DFT results

- 3C-SiC:Se (F-43m, [Se] = 1.5×10²¹ cm⁻³, 3.12% of Si sites), r2SCAN cell size and shape kept as before doping, periodically spaced neutral dopants, local point group -43m: r2SCAN (remark: not checked against measurements; another form is close in energy, and other methods may prefer it) mean nearest-neighbor distance of Se 1.963 Å, displacement of Se from the lattice site 0.00 Å, mean nearest-neighbor distance of the replaced atom in the undoped host 1.887 Å, mean linear lattice strain if the cell were freed 0.156 %, linear lattice strain per dopant density 1.03 Å³, theoretical change in the band gap from the dopants' lattice strain alone 0.003 eV
- Se-doped InSb (F-43m, 2.3×10²⁰ cm⁻³, 1.56% of Sb sites substituted), charge-neutral periodic doping, cell fixed to the undoped r2SCAN+rVV10 lattice, dopant site symmetry -43m: r2SCAN (remark: not checked against measurements) mean nearest-neighbor distance of Se 2.791 Å, displacement of Se from the lattice site 0.00 Å, mean nearest-neighbor distance of the replaced atom in the undoped host 2.824 Å